Relaxed structures from a DFT study of In on Ga's site at the perfect screw dislocation in GaP (F-43m)

They can include metastable forms and reference structures, such as a clean host or a free molecule. Learned potentials proposed many of the starting structures, and made any amorphous part.

The defect in the dipole's cell (Ga287InP288, charge -2), relaxed in r2SCAN:
576
Lattice="20.4179 -18.8984 1.9269 19.8643 18.8984 -1.9277 0 0 15.4207" pbc="T T T"
Ga 28.949 9.852 -0.92
Ga 13.301 6.618 -0.66
P 13.31 8.981 -0.725
P 26.708 9.105 -0.716
Ga 15.534 9.779 -0.579
Ga 24.455 13.042 -0.558
P 17.796 5.882 -0.492
P 24.485 5.947 -0.54
Ga 20.015 6.693 -0.471
P 20.009 9.055 -0.508
Ga 22.234 9.866 -0.54
P 15.534 12.14 -0.541
P 22.226 12.227 -0.479
Ga 17.753 12.952 -0.45
Ga 17.82 3.521 -0.356
P 17.73 15.312 -0.306
Ga 19.943 16.134 -0.272
Ga 39.148 0.382 0.031
P 19.856 18.488 -0.016
Ga 5.503 0.453 0.097
Ga 28.822 0.53 0.205
P 24.702 -3.513 0.369
Ga 13.58 -2.843 0.369
P 5.466 2.813 0.372
Ga 34.601 3.502 0.441
Ga 26.925 -2.699 0.453
P 32.353 2.77 0.642
Ga 7.684 3.617 0.611
P 11.398 -3.718 0.713
P 7.682 5.976 0.704
P 29.223 -6.671 0.802
Ga 11.358 -6.037 0.767
Ga 30.077 6.706 0.886
P 9.938 9.046 0.937
Ga 9.93 6.677 1.011
P 30.085 9.065 0.963
P 9.094 -6.69 1.096
Ga 31.442 -5.895 1.14
P 31.42 -3.491 1.227
Ga 27.827 3.683 1.249
P 27.825 6.013 1.177
Ga 12.178 9.786 1.153
P 12.241 2.682 1.267
P 14.44 5.855 1.31
Ga 25.595 9.898 1.251
P 25.598 12.262 1.324
Ga 14.455 3.488 1.45
Ga 16.663 6.651 1.413
Ga 23.367 6.733 1.395
P 16.66 9.014 1.366
P 23.365 9.094 1.371
Ga 18.883 9.822 1.42
Ga 14.412 12.919 1.376
P 4.558 -3.495 1.535
Ga 33.677 -2.823 1.538
Ga 6.777 -2.653 1.465
P 10.29 -0.539 1.502
P 25.625 2.803 1.519
P 21.146 5.921 1.464
P 18.875 12.183 1.472
Ga 21.098 12.995 1.473
P 18.956 2.74 1.606
Ga 21.164 3.559 1.596
P 21.065 15.353 1.626
Ga 12.445 0.349 1.799
Ga 25.577 0.432 1.829
P 33.587 -0.485 1.945
P 16.859 -0.439 1.907
P 23.402 -0.377 1.908
Ga 2.18 0.42 1.941
Ga 19.047 0.385 1.872
P 6.639 -0.315 1.969
Ga 35.801 0.359 1.962
P 19.222 -16.159 2.211
Ga 21.44 -15.34 2.221
P 21.341 -3.546 2.2
Ga 16.894 -2.794 2.182
Ga 23.55 -2.724 2.235
P 14.689 -3.614 2.308
P 35.736 2.708 2.312
Ga 4.361 3.583 2.312
P 21.417 -12.978 2.354
Ga 16.95 -12.239 2.404
Ga 23.642 -12.172 2.425
Ga 19.165 -9.075 2.402
P 19.155 -6.716 2.353
Ga 14.694 -5.966 2.443
Ga 21.373 -5.905 2.353
P 14.724 -13.036 2.51
P 16.942 -9.88 2.454
P 23.638 -9.806 2.451
P 25.866 -6.631 2.504
P 28.13 -3.478 2.515
Ga 25.862 -8.994 2.576
Ga 10.217 -2.769 2.558
P 8.821 2.94 2.579
Ga 12.465 -9.1 2.667
P 12.473 -6.752 2.683
Ga 28.107 -5.857 2.676
Ga 31.207 3.552 2.677
Ga 8.683 0.613 2.785
Ga 28.89 0.571 2.84
P 31.217 5.909 2.758
Ga 28.953 9.888 2.94
P 11.078 5.884 2.997
P 32.602 -6.752 3.066
Ga 7.974 -5.834 3.084
P 28.963 2.892 3.129
Ga 11.086 3.51 3.094
P 13.302 9.02 3.13
P 7.991 -3.461 3.247
Ga 30.341 -2.793 3.232
Ga 13.307 6.651 3.196
Ga 26.71 6.756 3.154
P 26.716 9.115 3.154
P 24.486 5.956 3.319
P 20.012 9.052 3.346
Ga 15.534 9.79 3.278
Ga 22.236 9.863 3.315
P 15.53 12.151 3.316
Ga 24.459 13.038 3.294
P 34.824 -3.624 3.44
P 15.604 2.705 3.432
Ga 24.499 3.596 3.436
P 17.796 5.878 3.362
Ga 20.015 6.691 3.383
P 22.232 12.222 3.375
Ga 17.752 12.961 3.407
Ga 3.418 -2.722 3.522
P 22.286 2.781 3.546
Ga 17.815 3.515 3.499
Ga 37.034 -2.797 3.565
P 17.728 15.322 3.554
Ga 19.946 16.14 3.589
P 26.831 -0.319 3.733
P 13.485 -0.465 3.798
P 3.262 -0.376 3.84
P 20.143 -0.404 3.841
P 36.983 -0.439 3.824
Ga 15.681 0.353 3.769
Ga 22.329 0.425 3.814
Ga 5.452 0.419 3.924
Ga 32.59 0.364 3.95
Ga 39.182 0.384 3.87
P 19.864 18.495 3.856
P 22.558 -16.122 4.129
P 18.012 -3.579 4.129
Ga 20.219 -2.759 4.098
Ga 18.096 -15.38 4.172
P 24.698 -3.495 4.223
Ga 13.531 -2.807 4.209
P 30.447 -0.546 4.241
P 5.492 2.797 4.22
P 18.073 -13.017 4.311
Ga 20.298 -12.208 4.293
P 20.289 -9.845 4.331
P 22.505 -6.672 4.305
Ga 18.033 -5.936 4.273
Ga 26.909 -2.66 4.285
Ga 34.598 3.502 4.3
P 24.758 -12.951 4.358
Ga 15.82 -9.1 4.398
Ga 22.514 -9.036 4.365
P 15.817 -6.745 4.363
Ga 24.729 -5.86 4.391
Ga 13.595 -12.247 4.482
Ga 26.979 -12.147 4.53
P 26.98 -9.791 4.53
P 11.297 -3.499 4.542
P 32.378 2.693 4.48
Ga 7.701 3.675 4.493
P 13.594 -9.893 4.552
Ga 11.318 -5.873 4.605
P 7.682 6.011 4.568
Ga 29.223 -9.061 4.744
P 29.231 -6.697 4.663
Ga 30.069 6.708 4.742
P 9.943 9.043 4.797
P 30.079 9.067 4.815
Ga 9.941 6.672 4.873
P 9.092 -6.646 4.958
Ga 31.492 -6.051 4.992
P 27.841 5.94 5.042
Ga 12.179 9.783 5.043
P 31.537 -3.731 5.069
P 12.239 2.647 5.109
Ga 27.836 3.569 5.139
Ga 25.588 9.915 5.108
P 14.439 5.846 5.158
P 16.663 9.01 5.216
P 23.363 9.094 5.229
P 25.594 12.272 5.186
Ga 14.409 12.92 5.24
Ga 6.803 -2.682 5.315
Ga 8.755 0.475 5.281
Ga 14.439 3.472 5.301
P 21.139 5.922 5.321
Ga 16.66 6.646 5.266
Ga 23.36 6.732 5.254
Ga 18.885 9.822 5.273
P 18.883 12.184 5.322
Ga 21.107 13 5.326
P 4.573 -3.507 5.385
Ga 33.72 -2.845 5.377
P 25.614 2.813 5.374
P 18.944 2.74 5.463
Ga 21.155 3.561 5.452
P 21.088 15.36 5.476
Ga 25.7 0.464 5.638
P 33.785 -0.49 5.733
P 16.806 -0.438 5.74
Ga 12.321 0.28 5.681
Ga 18.997 0.382 5.718
P 6.613 -0.361 5.776
P 23.485 -0.362 5.753
Ga 2.215 0.415 5.829
Ga 35.936 0.363 5.804
Ga 16.867 -2.791 6.026
P 19.23 -16.159 6.065
Ga 21.447 -15.346 6.079
P 14.663 -3.603 6.143
P 21.348 -3.538 6.06
Ga 23.559 -2.711 6.096
P 21.422 -12.984 6.211
P 19.155 -6.71 6.211
Ga 21.376 -5.899 6.211
P 35.759 2.705 6.157
Ga 4.378 3.572 6.153
Ga 16.947 -12.237 6.262
Ga 23.647 -12.179 6.284
P 16.94 -9.877 6.313
P 23.636 -9.816 6.308
Ga 19.164 -9.07 6.259
Ga 14.679 -5.954 6.288
P 28.089 -3.514 6.339
P 14.72 -13.036 6.37
Ga 25.863 -9.021 6.434
P 25.855 -6.657 6.357
P 8.813 2.719 6.36
Ga 12.454 -9.082 6.496
P 12.451 -6.727 6.489
Ga 28.087 -5.879 6.521
P 30.423 -0.566 6.545
Ga 31.18 3.514 6.528
Ga 10.238 -2.71 6.606
P 10.36 -0.403 6.609
P 31.205 5.882 6.601
P 11.064 5.828 6.849
Ga 28.947 9.875 6.795
Ga 30.336 -2.894 6.874
Ga 11.03 3.433 6.911
P 32.598 -6.754 6.98
Ga 7.967 -5.812 6.957
P 28.958 2.774 7.045
Ga 13.294 6.604 7.047
Ga 26.701 6.76 6.98
P 13.309 8.97 6.983
P 26.708 9.111 6.996
P 7.988 -3.453 7.141
Ga 15.533 9.77 7.129
P 17.79 5.879 7.219
P 24.483 5.948 7.172
Ga 20.01 6.691 7.241
P 20.009 9.054 7.203
Ga 22.235 9.869 7.171
P 15.539 12.131 7.163
P 22.233 12.231 7.233
Ga 24.463 13.053 7.156
P 34.815 -3.619 7.313
P 15.593 2.694 7.292
Ga 24.493 3.588 7.306
Ga 17.757 12.95 7.258
Ga 37.026 -2.798 7.431
Ga 3.448 -2.715 7.378
P 22.278 2.778 7.398
Ga 17.799 3.515 7.356
P 17.74 15.31 7.401
Ga 19.955 16.133 7.433
Ga 32.485 0.32 7.552
Ga 22.323 0.421 7.636
P 13.547 -0.481 7.678
P 3.388 -0.364 7.702
P 20.119 -0.403 7.68
P 26.711 -0.372 7.65
P 36.969 -0.444 7.722
Ga 15.706 0.337 7.655
Ga 39.167 0.382 7.743
P 19.89 18.489 7.683
Ga 5.632 0.444 7.83
Ga 20.201 -2.758 7.947
Ga 28.845 0.532 7.927
P 22.569 -16.124 7.988
Ga 18.107 -15.372 8.027
P 17.991 -3.574 7.98
Ga 20.3 -12.207 8.146
Ga 18.019 -5.933 8.126
P 24.701 -3.513 8.08
Ga 13.541 -2.816 8.079
P 5.492 2.795 8.083
Ga 34.585 3.471 8.135
P 18.077 -13.014 8.164
P 24.769 -12.96 8.217
P 20.288 -9.847 8.184
Ga 22.513 -9.041 8.22
P 15.798 -6.737 8.216
P 22.503 -6.68 8.16
Ga 24.726 -5.872 8.245
Ga 26.923 -2.699 8.162
Ga 13.578 -12.243 8.333
Ga 15.806 -9.096 8.252
P 32.361 2.632 8.296
Ga 7.738 3.503 8.3
Ga 26.994 -12.162 8.414
P 13.574 -9.879 8.399
P 26.988 -9.799 8.398
P 7.71 5.895 8.417
P 29.223 -6.682 8.514
Ga 11.348 -5.961 8.471
P 11.356 -3.646 8.452
Ga 29.23 -9.056 8.602
Ga 30.079 6.697 8.592
P 9.939 9.022 8.646
Ga 9.94 6.647 8.716
P 30.082 9.058 8.668
P 9.094 -6.668 8.812
Ga 31.443 -5.915 8.852
P 31.424 -3.52 8.937
P 27.824 6.01 8.885
Ga 12.177 9.769 8.863
P 12.199 2.622 8.973
Ga 27.829 3.68 8.956
P 14.424 5.83 9.02
Ga 25.584 9.887 8.963
P 25.585 12.244 9.04
Ga 16.647 6.636 9.122
Ga 23.357 6.726 9.106
P 16.653 9.004 9.077
P 23.355 9.085 9.083
Ga 18.876 9.816 9.13
Ga 14.41 12.909 9.071
Ga 33.669 -2.817 9.226
Ga 6.827 -2.628 9.203
P 25.626 2.799 9.227
Ga 14.406 3.452 9.154
P 21.136 5.914 9.176
P 18.871 12.178 9.182
Ga 21.093 12.993 9.182
P 4.591 -3.485 9.255
P 18.937 2.735 9.319
Ga 21.149 3.552 9.309
P 21.064 15.35 9.337
P 10.17 -0.675 9.517
P 33.524 -0.465 9.527
Ga 12.284 0.25 9.517
Ga 25.581 0.426 9.528
P 16.802 -0.44 9.636
P 23.402 -0.379 9.611
Ga 2.224 0.414 9.637
Ga 19.003 0.379 9.591
Ga 35.773 0.354 9.642
P 6.724 -0.3 9.771
P 19.231 -16.16 9.921
Ga 21.451 -15.344 9.934
P 21.335 -3.549 9.906
Ga 16.871 -2.793 9.897
Ga 23.544 -2.726 9.942
P 14.665 -3.603 10.022
P 35.727 2.702 10.014
Ga 4.381 3.573 10.022
P 21.42 -12.982 10.065
Ga 16.937 -12.25 10.112
Ga 23.647 -12.182 10.134
Ga 19.157 -9.079 10.109
P 19.147 -6.718 10.059
Ga 21.366 -5.907 10.061
P 14.708 -13.058 10.211
P 16.932 -9.888 10.161
P 23.639 -9.815 10.161
P 25.864 -6.644 10.213
Ga 14.678 -5.954 10.159
P 28.122 -3.492 10.22
Ga 25.865 -9.009 10.287
Ga 12.457 -9.09 10.372
P 12.456 -6.74 10.385
Ga 28.103 -5.869 10.385
Ga 10.224 -2.753 10.445
P 8.827 2.852 10.351
Ga 31.216 3.498 10.36
P 31.22 5.869 10.45
Ga 28.87 0.566 10.525
Ga 28.948 9.86 10.647
P 11.077 5.86 10.716
P 32.601 -6.769 10.775
Ga 7.956 -5.85 10.804
Ga 8.801 0.546 10.841
P 28.962 2.882 10.836
Ga 11.07 3.478 10.797
P 13.298 9.009 10.843
Ga 30.333 -2.818 10.923
Ga 13.301 6.637 10.905
Ga 26.705 6.742 10.862
P 26.709 9.099 10.863
P 7.979 -3.5 11.002
P 24.481 5.947 11.028
Ga 15.527 9.788 10.987
Ga 22.226 9.855 11.025
P 15.522 12.152 11.023
Ga 24.445 13.026 11.002
P 34.826 -3.634 11.118
P 15.572 2.683 11.144
Ga 24.497 3.588 11.142
P 17.781 5.866 11.073
Ga 20.003 6.681 11.093
P 20.002 9.043 11.057
P 22.219 12.214 11.086
Ga 17.744 12.958 11.115
Ga 3.419 -2.724 11.227
Ga 17.789 3.501 11.211
Ga 37.033 -2.798 11.265
P 22.283 2.775 11.253
P 17.716 15.32 11.261
Ga 19.932 16.139 11.293
P 26.825 -0.328 11.439
P 20.14 -0.41 11.541
P 36.979 -0.439 11.5
Ga 15.611 0.33 11.517
Ga 22.327 0.42 11.517
P 13.384 -0.479 11.586
P 3.259 -0.38 11.562
Ga 32.577 0.345 11.586
Ga 5.449 0.417 11.644
Ga 39.181 0.383 11.551
P 19.83 18.494 11.555
P 22.575 -16.128 11.837
P 18.01 -3.585 11.835
Ga 20.216 -2.764 11.805
Ga 18.09 -15.385 11.877
P 24.693 -3.501 11.927
Ga 13.528 -2.813 11.947
P 30.429 -0.567 11.884
P 5.489 2.794 11.949
P 18.066 -13.023 12.017
Ga 20.292 -12.212 11.998
P 20.284 -9.849 12.037
P 22.501 -6.677 12.01
Ga 18.029 -5.942 11.982
Ga 26.905 -2.669 11.991
Ga 34.59 3.49 12.006
P 24.765 -12.962 12.067
Ga 15.814 -9.108 12.106
Ga 22.509 -9.041 12.07
P 15.812 -6.752 12.068
Ga 24.724 -5.865 12.095
Ga 13.589 -12.263 12.183
Ga 26.995 -12.182 12.227
P 26.985 -9.818 12.234
P 32.373 2.669 12.19
Ga 7.7 3.671 12.212
P 13.59 -9.908 12.251
P 11.321 -3.599 12.33
P 7.681 6.007 12.289
Ga 29.222 -9.074 12.449
P 29.226 -6.71 12.371
Ga 11.321 -5.947 12.352
Ga 30.07 6.687 12.435
P 9.941 9.044 12.507
P 30.08 9.045 12.518
Ga 9.938 6.675 12.577
P 9.082 -6.683 12.668
Ga 31.487 -6.063 12.697
P 27.84 5.93 12.75
P 31.532 -3.745 12.767
Ga 27.838 3.561 12.847
Ga 12.177 9.785 12.753
Ga 25.579 9.894 12.815
P 12.207 2.62 12.864
P 14.426 5.829 12.873
P 16.654 9.005 12.927
P 23.355 9.084 12.938
P 25.576 12.248 12.894
Ga 6.778 -2.709 13.017
Ga 14.427 3.452 13.021
P 21.135 5.916 13.029
Ga 16.651 6.637 12.977
Ga 23.356 6.723 12.962
Ga 18.878 9.816 12.983
P 18.871 12.18 13.032
Ga 14.405 12.923 12.952
Ga 21.095 12.995 13.035
P 4.549 -3.517 13.104
Ga 33.728 -2.884 13.056
P 25.615 2.808 13.082
P 18.944 2.735 13.168
Ga 21.155 3.557 13.159
P 21.062 15.355 13.186
P 33.821 -0.546 13.313
Ga 25.698 0.46 13.343
Ga 8.651 0.564 13.337
P 16.825 -0.45 13.442
Ga 19.012 0.379 13.422
P 6.527 -0.388 13.549
P 23.487 -0.367 13.456
Ga 2.171 0.419 13.524
Ga 35.944 0.355 13.49
Ga 12.332 0.289 13.566
Ga 16.885 -2.801 13.742
P 19.225 -16.162 13.768
Ga 21.444 -15.347 13.779
P 21.35 -3.542 13.766
Ga 23.561 -2.715 13.803
P 21.418 -12.986 13.915
P 19.156 -6.716 13.917
Ga 21.376 -5.903 13.918
P 14.683 -3.622 13.857
P 35.746 2.698 13.869
Ga 4.361 3.587 13.862
Ga 16.942 -12.245 13.97
Ga 23.643 -12.18 13.985
P 16.938 -9.885 14.02
P 23.631 -9.818 14.012
Ga 19.163 -9.076 13.966
Ga 14.689 -5.976 14.003
P 28.072 -3.535 14.046
P 14.715 -13.046 14.077
Ga 25.858 -9.027 14.129
P 25.846 -6.666 14.059
Ga 12.464 -9.126 14.211
P 12.471 -6.782 14.216
Ga 28.076 -5.893 14.227
P 30.307 -0.605 14.152
P 8.796 2.804 14.161
Ga 31.172 3.537 14.245
Ga 10.203 -2.895 14.325
P 31.201 5.897 14.306
Ga 30.318 -2.913 14.563
P 10.275 -0.561 14.62
Ga 11.035 3.487 14.647
P 11.063 5.862 14.568
P 32.594 -6.751 14.691
Ga 7.95 -5.871 14.659
Ga 26.703 6.754 14.689
P 7.946 -3.513 14.846
P 28.956 2.776 14.759
P 34.806 -3.615 15.025
P 15.612 2.701 15.004
Ga 24.497 3.587 15.014
Ga 37.019 -2.799 15.141
Ga 3.415 -2.716 15.082
P 22.283 2.777 15.105
In 32.45 0.332 15.265
Ga 22.34 0.42 15.342
P 13.628 -0.494 15.417
P 3.296 -0.366 15.414
P 20.142 -0.405 15.381
P 26.69 -0.371 15.368
P 36.95 -0.444 15.43
Ga 15.78 0.354 15.356
P 22.556 -16.12 15.695
Ga 18.098 -15.377 15.734
P 18.009 -3.582 15.69
Ga 20.216 -2.76 15.658
Ga 18.031 -5.94 15.836
P 18.075 -13.018 15.872
P 24.758 -12.946 15.924
Ga 20.298 -12.21 15.852
P 20.288 -9.848 15.893
Ga 22.512 -9.041 15.927
P 15.812 -6.749 15.926
P 22.502 -6.679 15.87
Ga 13.584 -12.255 16.046
Ga 15.813 -9.106 15.963
Ga 24.726 -5.873 15.952
Ga 26.975 -12.128 16.11
P 13.584 -9.896 16.118
P 26.982 -9.774 16.1
Ga 29.229 -9.043 16.309
